Simulation summary

1. OsTlBr6 (R-3m): HLE17 highest spin moment of any atom 1.961 μB
2. MnBeSe2 (P-4m2), parallel spin alignment: r²SCAN highest spin moment of any atom 4.308 μB
3. CrNi3Al2 (Cmmm), parallel spin alignment: r²SCAN highest spin moment of any atom 3.241 μB
4. IrSi4O10 (P4/ncc): DD-r2SCANH highest spin moment of any atom 1.620 μB